DFT results

r2SCAN predicts that UCuAs2 in P4/nmm has a mean density of states in a window of roughly ±0.2 eV centred on E_F of 0.686 states/eV per atom, a spin polarization near the Fermi level of 79.60 % and a highest spin moment of any atom of 2.244 μ_B.
PBEsol+D3(BJ) gives CO2 (carbon dioxide) in Pbcn (external pressure of 4.5 GPa) a CBM effective mass of 0.80 m_e.
GFN1-xTB (tight binding) predicts that PtNb2Se6 in C2/m (external pressure of 1 GPa) has a mean density of states in a window of roughly ±0.2 eV centred on E_F of 0.426 states/eV per atom.
LDA predicts that ZnHfF6 in P-31c has a compression modulus of 63 GPa.
r2SCAN predicts that CuCd2GaTe4 in I-42m has a VRH shear modulus G of 19.04 GPa, a Young's modulus (Voigt–Reuss–Hill average) of 50.12 GPa, a C11 of 60.32 GPa, a C12 of 36.43 GPa and a C13 of 37.86 GPa.
TASK gives Au2HgSiSTe3 in Cm a calculated minimum vertical band gap of 0.757 eV.
BLYP predicts that NiCu2 in P-3m1 has an average volume per atom of 12.0 Å³/atom.
PBEsol gives Ba2SrBr6 in P-62m a compression modulus of 34 GPa.
HSE06 gives ordered InP0.25Sb0.75 in I-42m (in the In4AsSb3 lattice) a calculated minimum vertical band gap of 0.310 eV.
PBEsol gives CoPt6Fe5 in Cmmm a formation enthalpy of -0.19 eV per atom.
PET-MAD-S 1.6 (machine-learned potential) predicts that BeAg2PbTe4 in Ama2 has a compression modulus of 41 GPa.
HSE06 predicts that TaTiWMo5 in I4mm has an average volume per atom of 15.7 Å³/atom.
HSE06 predicts that TaCu3 in P63/mmc has a calculated band gap E_g of 0.00 eV.
PBEsol+DMFT gives HfMn2Ag3 in P4/mmm a largest paramagnetic-state d-shell local moment at long times of 3.765 μ_B and a max. instantaneous d moment of 3.853 μ_B.
HSE06 predicts that Ag2AuSn4 in R-3m (external pressure of 2.5 GPa) has a calculated band gap E_g of 0.00 eV.
HSE06 predicts that Pb3ZnSSe3 in Amm2 has a maximum distance from Pb to its first-shell neighbors of 3.408 angstrom.